DFT results

Formula	Symmetry	Case	Functional	Remark	Result
N6 Nb1 Ti1 Zr4	P3m1	O_N defect (site 2 of 6), 1 in every 24 substituted	HSE06 hybrid DFT	doubtful: the cells may differ in a second way, such as a distortion that only some of them made, so their differences needn't come from the stated change	mean density of states in a window of roughly ±0.4 eV centred on E_F 0.300 states/eV per atom
SnHgS2	P3m1	As substituting for S (site 1 of 2), 1 in 18	DFT (PBEsol)	-	calculated electronic gap between occupied and empty levels 0.000 eV